Simulation summary

Crystal & Case & Functional & Remark & Isotropic hyperfine constant A_iso of ¹¹⁵In [MHz] & Smallest-magnitude principal value of the ¹¹⁵In hyperfine tensor [MHz] & Second-strongest principal hyperfine coupling to the indium-115 nucleus [MHz] & Strongest principal hyperfine coupling to the indium-115 nucleus [MHz] \\
\hline
underdense amorphous InGaZnO4 of density 4.75 g/cm³ & In atom (neighbours O at 2.10, 2.11, 2.14, 2.21 and 2.38 Å; nearest metal Zn at 2.75 Å; 5.88 Å from the defect) at an O vacancy holding one H (charge 0; as H on metal; the missing O was bonded to 2 In and 1 Ga; nearest metals Ga at 1.6 Å, In at 2.3 Å, In at 3.2 Å, Ga at 3.3 Å and In at 3.6 Å) & HSE06 on r²SCAN geometries & not checked against measurements; a learned potential made the glass; this method's Ga and In couplings were 30 to 70% too small in two measured radicals; the isotropic part lacks core polarization; this form is never the stable one in HSE06 & 105 & 101 & 101 & 112 \\